MnPd<sub>14</sub>Au [P4/mmm, No. 123], Cu<sub>Pd</sub> (site 3 of 5), sublattice concentration 1/28
functional: DFT-HSE06
remark: doubtful
net spin moment of the cell: 18.29 μB

geikielite (magnesium titanate) [R-3, No. 148], Ag<sub>Ti</sub>, sublattice concentration 1/8
functional: DFT-PBEsol
net spin moment of the cell: 1 μB
largest spin moment on one atom: 0.337 μB

BaUSi<sub>2</sub>O<sub>8</sub> [Cmcm, No. 63], Si<sub>i</sub><sup>0</sup>, 24 atoms per supercell
functional: DFT-PBEsol
remark: doubtful: the moment doesn't fit the electron count, so bands are partly filled on this k-mesh
net spin moment of the cell: 1.5 μB
largest spin moment on one atom: 0.534 μB

B20 RuGe [P213], Zr substituting for Ru, 1 in 16
functional: LAK
remark: doubtful
net spin moment of the cell: 0.117 μB
largest spin moment on one atom: 0.078 μB

SrNi<sub>2</sub>ZnF<sub>8</sub> [Cmmm, No. 65], O<sub>F</sub> (next to 2 Ni and 1 Zn), sublattice concentration 1/32
functional: DFT-HSE06
net spin moment of the cell: 17 μB
largest spin moment on one atom: 1.818 μB

scheelite-type barium molybdate, Er<sub>Mo</sub>, sublattice concentration 1/4
functional: TASK
net spin moment of the cell: 6 μB
largest spin moment on one atom: 3.048 μB

MgCd<sub>2</sub>Zn<sub>3</sub>Se<sub>6</sub> [Cm, No. 8], Ga<sub>Cd</sub> (site 2 of 2), sublattice concentration 1/6
functional: DD-r2SCANH
remark: doubtful
net spin moment of the cell: 1 μB

sanmartinite (zinc tungstate), P<sub>Zn</sub>, sublattice concentration 1/8
functional: LDA+U
net spin moment of the cell: 1 μB
largest spin moment on one atom: 0.548 μB